| compound | symmetry | case | theory | work function [eV] |
|---|---|---|---|---|
| L10 FePt | P4/mmm | (110) surface, 9.5 Å film | GGA-PBE | 4.9 |